Calculated properties

Q: What does r2SCAN+rVV10 give for PtMnSe4 in P2/m (remark: not the ground state)?
A: The mean distance between the selenium site and the 3 closest atoms is 2.507 Å.

Task: estimate the r2SCAN+D3(BJ) result for GaAlSe₂ in Cm.
Answer: mean distance between the selenium site and the 3 closest atoms 2.461 Å